Calculated properties

Crystal, System, Method, Shortest bond from adsorbate Al to surface O [Å], "Shortest hydrogen bond (O-H···Cl, from the surface's H to the acceptor) [Å]", Largest change in Al-Cl bond length on adsorption [Å]
AlCl3 adsorbed on α-quartz SiO2(0001) with 9.7 geminal silanols per nm², "coverage 0.70 per nm², intact", r2SCAN+rVV10, 1.86, 2.20, 0.067